Simulation summary

Formula; Space group; Method; Computed bandgap energy [eV]
rhombohedral Au1 In1 Sb1; R-3m; HSE; 0.00
orthorhombic Ir2 Nb3 Ta3; Pmm2; optB88-vdW; 0.00
monoclinic Au1 I4 K5; C2/m; LDA; 3.36
rhombohedral Ge2 Hf1 Mo1; R-3m; TPSS; 0.00